Simulation summary

r2SCAN+rVV10 gives C2H10As2N2O4 [C2/c] a vibrational free energy at 50 K of 208 meV per atom, a vibrational free energy at 100 K of 206 meV per atom, a vibrational free energy at 200 K of 200 meV per atom, a vibrational free energy at 298 K of 189 meV per atom, a vibrational free energy at 600 K of 137 meV per atom and a vibrational free energy at 1000 K of 30 meV per atom.
r2SCAN+U predicts that Tl2Ni(SO4)2·6H2O [P2_1/c, No. 14] has a vibrational free energy at 50 K of 170 meV per atom, a vibrational free energy at 100 K of 168 meV per atom, a vibrational free energy at 200 K of 158 meV per atom, a vibrational free energy at 298 K of 143 meV per atom, a vibrational free energy at 600 K of 70 meV per atom and a vibrational free energy at 1000 K of -69 meV per atom.